rhombohedral Sb [R-3m], (11-20) surface, 19.5 Å film by PET-MAD-S 1.6 (machine-learned potential) -> γ_surf 0.59 J/m²
beta-quartz GeO2 by MACE-MPA-0+D3(BJ) (machine-learned potential) -> ΔE_f -1.75 eV/atom [expt.: GeO2 (phase not stated): formation enthalpy -131.7 kcal/mol, or -1.904 eV/atom (298 K)]
CdMg2 (001) [Cmcm], slab thickness = 7.6 Å by GGA-PBE -> ⟨d_NN⟩ 3.075 angstrom, distance between the top and bottom atomic planes of the slab 5.405 angstrom, minimum atomic pair distance r_min 3.035 angstrom
Sn4S3Se5 [Pm], 2D form, number of layers: 1 by PBE+D3(BJ) -> ΔE_f -0.35 eV/atom
PtMg2Li (110) [Fm-3m], slab thickness = 11.3 Å by LDA -> E_vac − E_F 4.01 eV
PaYO4 (110) [I41/amd], slab thickness = 5.7 Å by r²SCAN -> ⟨d_NN⟩ 2.172 angstrom, distance between the top and bottom atomic planes of the slab 3.936 angstrom, minimum atomic pair distance r_min 2.099 angstrom
BAs [P3m1], sheet, 2 layers by HSE06@PBE -> calculated minimum direct energy gap 1.134 eV [expt.: bulk BAs (F-43m): smallest direct gap 4.12 eV (298 K, ellipsometry)]
rock-salt InP [Fm-3m], Pb on the In site (Pb_In), on 1 of 16 sublattice sites by GGA-PBEsol (remark: doubtful) -> mean density of states in a window of roughly ±0.4 eV centred on E_F 0.469 states/eV per atom